First-principles data

| crystal | space group | method | result |
|---|---|---|---|
| Bi2MgCa | I4/mmm, #139 | r2SCAN+rVV10 | wavelength of the dip in reflectivity 700 nm; reflectance at the dip minimum 27 % |
| Sn3Ca2O8 | C2/m, #12 | DFT-r2SCAN | band gap pressure coefficient 46.8 meV/GPa; calculated change in band gap per unit volumetric strain -5.58 eV; calculated volume deformation potential of the minimum direct band gap -6.04 eV; hydrostatic bulk modulus 119 GPa |
| CdTcO4I | C2/m | DFT-r2SCAN | energy above hull (E_hull) 10 meV per atom; cohesive energy of the solid 4.17 eV/atom; ρ 4.15 g/cc; DFT+SOC formation energy -1.313 eV/atom |
| HfAg3KS4 | P-43m, #215 | r2SCAN+rVV10 | average volume per atom 26.7 Å^3/atom |